Calculations on amorphous Si66Mg34 oxynitride with 21% N with DFT (r2SCAN) (remark: a learned potential made the glass) yield a total dielectric constant (electronic + ionic) of 7.152.
With DFT (r2SCAN), we obtain for non-crystalline Al2O3–SiO2–TiO2–HfO2 (19 mol% Al2O3, 29.8 mol% SiO2, 27.4 mol% TiO2, 23.8 mol% HfO2) (remark: a learned potential made the glass) a total dielectric constant (electronic + ionic) of 11.314.
With DFT (r2SCAN), we obtain for non-crystalline Si0.59La0.27Al0.14O1.35N0.3 (remark: a learned potential made the glass) a total dielectric constant (electronic + ionic) of 10.545.
With DFT (r2SCAN), we obtain for non-crystalline Al2O3–SiO2 (57.5 mol% Al2O3, 42.5 mol% SiO2) (remark: a learned potential made the glass) a total dielectric constant (electronic + ionic) of 7.145.
Calculations on non-crystalline In2O3-Ga2O3 (molar ratio 73:27) with DFT (r2SCAN) (remark: a learned potential made the glass) yield a total dielectric constant (electronic + ionic) of 14.494.
Calculations on non-crystalline In2O3–SiO2–ZnO–SnO2 (18.3 mol% In2O3, 32 mol% SiO2, 27.2 mol% ZnO, 22.5 mol% SnO2) with DFT (r2SCAN) (remark: a learned potential made the glass) yield a total dielectric constant (electronic + ionic) of 10.971.
Calculations on non-crystalline SiO2–BaO (75 mol% SiO2, 25 mol% BaO) with DFT (r2SCAN) (remark: a learned potential made the glass) yield a total dielectric constant (electronic + ionic) of 7.074.
Calculations on non-crystalline Si0.76Al0.18La0.06O0.98N0.6 with DFT (r2SCAN) (remark: a learned potential made the glass) yield a total dielectric constant (electronic + ionic) of 7.193.